DFT results

r²SCAN predicts that Pb2SnS3 [Immm] (started as Imm2) (remark: doubtful: the cell's symmetry or starting geometry may have kept it from a lower structure) has a ΔE (vs. Immm phase) of 0.00 meV atom⁻¹. optB88-vdW predicts that Au3Ga [Pnma] (remark: doubtful: it includes the strain energy of another functional's geometry) has a ΔE (vs. Immm phase) of 5.48 meV atom⁻¹. DFT-LDA gives TiTa2Mo [F-43m, #216] (remark: doubtful: it includes the strain energy of another functional's geometry) a ΔE (vs. Immm phase) of 49.94 meV atom⁻¹. HSE gives CuSi [P6_3/mmc, #194] (remark: doubtful: it includes the strain energy of another functional's geometry) a ΔE (vs. Immm phase) of 419.4 meV atom⁻¹.